Task: estimate the r2SCAN result for NbVNi4 (C2/m).
Answer: d_NN(Ni–Ni) 2.47 Å, d_NN(V–Ni) 2.53 Å and d_NN(Nb–Ni) 2.57 Å

Task: estimate the r2SCAN result for MnCu2Al3 (P4/mmm).
Answer: d_NN(Cu–Al) 2.55 Å and d_NN(Mn–Al) 2.63 Å

Task: estimate the r2SCAN result for ScRu₃Al₂ (Cmmm, #65).
Answer: d_NN(Ru–Al) 2.57 Å and d_NN(Sc–Ru) 2.65 Å

Q: What does r²SCAN+rVV10 give for BaSr₂AlO (P4/mmm, #123)?
A: The d_NN(Sr–O) is 2.57 Å, the d_NN(Ba–O) is 2.74 Å and the d_NN(Ba–Al) is 3.63 Å.

Q: What does r2SCAN give for Y₃PdZn₂ (P4/mmm, #123)?
A: The d_NN(Y–Pd) is 3.04 Å and the d_NN(Y–Zn) is 3.06 Å.

Q: What does r²SCAN+rVV10 give for CsRb₂Hg₂Br₇ (I4/mmm, #139)?
A: The d_NN(Hg–Br) is 2.71 Å, the d_NN(Rb–Br) is 3.38 Å and the d_NN(Cs–Br) is 3.86 Å.

Task: estimate the r²SCAN+rVV10 result for CsTlHg₂Se₄ (I222, #23).
Answer: d_NN(Hg–Se) 2.47 Å, d_NN(Tl–Se) 2.68 Å and d_NN(Cs–Se) 3.65 Å

Q: What does r2SCAN give for SrAg₂GaS₄ (I-42m, #121)?
A: The d_NN(Ga–S) is 2.28 Å, the d_NN(Ag–S) is 2.53 Å and the d_NN(Sr–S) is 3.09 Å.

Q: What does r²SCAN+rVV10 give for Ac₂SnO₂ (I4/mmm, #139)?
A: The d_NN(Ac–O) is 2.44 Å and the d_NN(Ac–Sn) is 3.84 Å.

Q: What does r2SCAN give for Sr₃ReO₆ (P2₁/c, #14)?
A: The d_NN(Re–O) is 1.89 Å and the d_NN(Sr–O) is 2.43 Å.

Q: What does r2SCAN give for Nb₁₂Pt₃In (Pmmm, #47)?
A: The d_NN(Nb–Nb) is 2.50 Å, the d_NN(Nb–Pt) is 2.88 Å and the d_NN(Nb–In) is 2.92 Å.

Task: estimate the r2SCAN result for Os₂AsP₃ (Pm, #6).
Answer: d_NN(P–P) 2.30 Å, d_NN(As–P) 2.32 Å and d_NN(Os–P) 2.32 Å